Computed values

r2SCAN+rVV10 gives acetylacetone (enol) adsorbed on a-Al2O3 with an OH site density of 7.2 sites/nm² (1.11 nm² of surface per supercell) (remark: one patch of a glass that a learned potential made; the slab has a lower form) a nearest-neighbour distance from the molecule's O to surface Al of 1.96 angstrom, a nearest-neighbour distance from the molecule's O to surface H of 1.96 angstrom and a net Bader charge of the adsorbed molecule of -0.01 e.